Calculated properties

When Nb4AlSiC2 in Pm, #6 (pressurized to 20 GPa) is calculated with DFT-PBE, the theoretical VBM–CBM gap is 0.0 eV.